| Compound | Case | Functional | Remark | Result |
|---|---|---|---|---|
| the reaction SiH3Cl* → SiH2Cl* + H* on W(110) | - | RPBE//rev-vdW-DF2 | not checked against measurements | reaction energy (each species adsorbed separately) -0.40 eV |
| SiHBr* → SiH* + Br* on the Si-terminated TaSi2(10-12) surface | - | rev-vdW-DF2 | not checked against measurements; the surface itself rearranges | reaction energy (each species adsorbed separately) -0.39 eV |
| the reaction SiH2I2* → SiHI2* + H* on Si-terminated Mo3Si(110) | - | optB88-vdW//rev-vdW-DF2 | not checked against measurements | reaction energy (each species adsorbed separately) -0.24 eV |
| HCO* dissociation to CH* + O* at the (111) surface of rhodium | - | rev-vdW-DF2 | not checked against measurements | reaction energy (each species adsorbed separately) -0.40 eV |
| ZrSiO4 in the amorphous state | reaction Zr-O + H2O → Zr-OH + H-O of one molecule with one Zr-O bond, mean over 3 typical bonds | r2SCAN+rVV10 | this method missed its lab check on reaction energies; a learned potential made the glass; the search is unsure in glasses with a metal; at some sites the attacked bond doesn't fully break; at some sites it includes a lasting rearrangement of the glass | reaction energy (from the free gas and the empty glass, negative if favourable) 0.52 eV |
| Ru(0001) with 8.9 F per nm² on its terrace | etch step *RuO + *F → RuOF(g) (the Ru is an adatom, and takes F from the terrace), 1.01 nm² cell | r2SCAN+rVV10 | not checked against measurements; a structure isn't fully relaxed; the initial surface has a lower form | reaction energy (to the adsorbed products, before desorption) -1.32 eV |
| hydrogen-terminated Ge(111) surface | reaction H* + H* → H2(g) (recombinative desorption) at two neighbouring top atoms (Ge-H and Ge-H), 1.25 nm² cell | r2SCAN+rVV10 | not checked against measurements | reaction energy (to the separated products) 1.65 eV; reaction energy (to the adsorbed products, before desorption) 1.62 eV; desorption energy of the gaseous product 0.02 eV |
| clean copper (111) surface | reaction HfCp(NMe2)3 → C11H22HfN3* + H* (by C-H scission; HfCp(NMe2)3 = (cyclopentadienyl)tris(dimethylamido)hafnium) at a full inhibitor layer of 1,2,4-triazole (bound by triazole → C2H2N3* + ½ H2; 5.4 per nm²), 1.48 nm² cell | r2SCAN+rVV10 | not checked against measurements; the inhibitors move aside, over an unknown barrier | reaction energy (from the separated reactants to the adsorbed products) -1.50 eV |